{"formula": "Sr2CaSn6", "sg": "C2/m", "xc": "r²SCAN", "elastic constant (C46) [GPa]": -1.4}
{"formula": "monoclinic Ba3Sr2Si2N6", "sg": "C2/c", "xc": "r2SCAN + SOC", "undoped conductivity over relaxation time (second, 900 K) [×10¹⁸ per Ω m s]": 0.00027}
{"formula": "orthorhombic ScZr2Au3", "sg": "Cmmm", "xc": "r²SCAN", "Curie Weiss temperature [K]": 90}
{"formula": "monoclinic ordered Mg0.25Zn0.75O", "sg": "Cm", "case": "Zn interstitial, in the growth limit that most favours this defect", "xc": "r2SCAN with HSE06 band edges", "remark": "further charges may be stable", "formation energy with Fermi level at valence band top (charge +1) [eV]": 0.83}
{"formula": "monoclinic Cu2HgSiSeS3", "sg": "Cm", "xc": "r²SCAN", "field gradient Vzz (Hg) [×10²¹ V/m²]": 15.8, "field gradient's asymmetry (Hg)": 0.56}
{"formula": "hexagonal ordered In0.25Al0.75Te", "sg": "P63mc", "xc": "HSE06 + SOC", "undoped conductivity over relaxation time (600 K) [×10¹⁸ per Ω m s]": 3.2e-05, "undoped conductivity over relaxation time (900 K) [×10¹⁸ per Ω m s]": 0.0034}
{"formula": "trigonal MnRhTeO6", "sg": "P-31c", "xc": "r2SCAN+U", "field gradient's asymmetry (Mn)": 0.00}
{"formula": "tetragonal La2ScAu2", "sg": "P4/mbm", "xc": "r²SCAN", "field gradient's asymmetry (La)": 0.57}
{"formula": "monoclinic Ba4PdAs", "sg": "P2/m", "xc": "r2SCAN+rVV10", "net moment [μB/atom]": 0.00}
{"formula": "WMoSe4", "sg": "P-6m2", "xc": "HSE06 + SOC", "undoped Seebeck coefficient (600 K) [μV/K]": -101}
{"formula": "Pm-3n V3Sb(100) on Fm-3m PbS(100)", "xc": "r2SCAN+rVV10 with HSE06 band edges", "remark": "this method failed a lab check: a barrier's change between two metals on one substrate", "electron barrier [eV]": -0.02}
{"formula": "orthorhombic dicalcium germanide", "sg": "Pnma", "case": "B-for-Ge substitution", "xc": "HSE", "transition level above valence band (0/-1) [eV]": 0.33, "transition level below conduction band (0/-1) [eV]": 0.41}
{"formula": "monoclinic Ca2Fe2Si2N", "sg": "C2/m", "xc": "r2SCAN + SOC", "magnetic anisotropy energy [meV per magnetic atom]": 0.20}
{"formula": "Fe6RhIr", "sg": "P4/mmm", "case": "193Ir Mössbauer spectrum", "xc": "r²SCAN", "quadrupole splitting (Ir) [mm/s]": -0.09, "field gradient Vzz (Ir) [×10²¹ V/m²]": -0.55, "field gradient's asymmetry (Ir)": 0.00}
{"formula": "rhombohedral Bi2Ge3Te6", "sg": "R3m", "case": "electron transport", "xc": "r2SCAN + SOC", "remark": "The undoped crystal's own electrons and holes change the coefficient by 10 μV/K or more up to 10²⁰ per cm³ at 300 K, up to 10²⁰ at 600 K and up to 10²¹ at 900 K, and the second set's often at heavier doping and lower temperature too. Those values hang on the overlap, and on giving electrons and holes the same relaxation time. r2SCAN can close a real gap. HSE06 gives these bands no gap", "Seebeck coefficient at 900 K (doping 1e+18 per cm³) [μV/K]": -20, "Seebeck coefficient at 900 K (doping 1e+19 per cm³) [μV/K]": -22, "Seebeck coefficient at 900 K (doping 1e+20 per cm³) [μV/K]": -37}
{"formula": "rhombohedral La4PdAgAu2", "sg": "R-3m", "xc": "r²SCAN", "field gradient Vzz (Au) [×10²¹ V/m²]": 1.41, "field gradient's asymmetry (Au)": 0.00, "quadrupole coupling size (Au) [MHz]": 18.7, "highest NQR line (Au) [MHz]": 9.33}
{"formula": "monoclinic Ni3Sn4 (100) grown on tetragonal CuGaS2 (101)", "xc": "r2SCAN+rVV10", "interface dipole [eV]": -0.26}
{"formula": "6H-zinc selenide", "case": "hole carriers", "xc": "HSE06 + SOC", "Seebeck coefficient at 900 K (doping 1e+19 per cm³) [μV/K]": 445, "Seebeck coefficient at 900 K (doping 1e+21 per cm³) [μV/K]": 108}
{"formula": "Rb2GdIrO6", "sg": "Fm-3m", "xc": "r²SCAN", "states at Fermi level with spin-orbit coupling [per eV per atom]": 0.34}
{"formula": "tetragonal MnCo4Ga5", "sg": "P4/mmm", "xc": "r2SCAN + SOC", "orbital moments (spins along c, Mn) [μB]": 0.022, "orbital moments (spins along a, Mn) [μB]": 0.011}
{"formula": "rhombohedral CsCl3", "sg": "R-3m", "xc": "r2SCAN+rVV10 shifted to the HSE06 gap", "Abbe number": 16}
{"formula": "tetragonal V4Mo3Ir", "sg": "P4/mmm", "xc": "r²SCAN", "quadrupole coupling size (Ir) [MHz]": 34.7, "highest NQR line (Ir) [MHz]": 17.4}
{"formula": "orthorhombic PbLuAuS3", "sg": "Cmcm", "case": "Mössbauer signal from 197Au nuclei", "xc": "r²SCAN", "quadrupole splitting (Au) [mm/s]": -5.22, "field gradient Vzz (Au) [×10²¹ V/m²]": -49.2, "field gradient's asymmetry (Au)": 0.02}
{"formula": "monoclinic aluminum tantalate", "sg": "C2/m", "case": "O interstitial, in the growth limit that most favours this defect", "xc": "r2SCAN with HSE06 band edges", "remark": "further charges may be stable", "formation energy with Fermi level at valence band top (charge +1) [eV]": 0.88}
{"formula": "rhombohedral Ca2BiZrO6", "sg": "R3", "xc": "r²SCAN", "net moment [μB/atom]": 0.00}
{"formula": "AuSiF6", "sg": "P-1", "case": "at 300 K", "xc": "r2SCAN+rVV10", "four phonon percent of heat carrying phonons scattering": 13, "tunnelling percent of conductivity": 6}
{"formula": "orthorhombic BaNiTiS3", "sg": "Cmcm", "xc": "r2SCAN + SOC", "magnetic anisotropy constant [MJ/m³]": 0.034, "magnetic anisotropy energy [meV per magnetic atom]": 0.013}
{"formula": "LaAu2Al3", "sg": "P6/mmm", "xc": "r²SCAN", "field gradient Vzz (Au) [×10²¹ V/m²]": -17.7, "field gradient's asymmetry (Au)": 0.00}
{"formula": "clinopyroxene calcium magnesium metasilicate", "case": "Si-site vacancy", "xc": "HSE", "transition level above valence band (+2/+1) [eV]": 0.32}
{"formula": "tetragonal Mg4VO5", "sg": "I4/m", "xc": "r2SCAN + SOC", "magnetic anisotropy constant [MJ/m³]": -0.021, "magnetic anisotropy energy [meV per magnetic atom]": -0.013}
{"formula": "tetragonal Ti3Co2Rh", "sg": "P4/mmm", "xc": "r2SCAN + SOC", "magnetic anisotropy constant [MJ/m³]": 0.076, "magnetic anisotropy energy [meV per magnetic atom]": 0.020, "magnetic anisotropy field [T]": 0.55, "magnetic hardness parameter": 0.90, "bound on the energy product [kJ/m³]": 24}
{"formula": "orthorhombic Cs2Zn3S4", "sg": "Ibam", "case": "electron transport", "xc": "HSE06 + SOC", "highest power factor over relaxation time (300 K) [×10¹⁰ W/(m K² s)]": 4.5, "highest power factor over relaxation time (900 K) [×10¹⁰ W/(m K² s)]": 33}